1. TiGe3O8 (P3m1): HSEsol (remark: doubtful: it includes the strain energy of another functional's geometry) enthalpy of mixing ΔH_mix from the P63/mmc end members TiO2 and GeO2 -24.09 meV per atom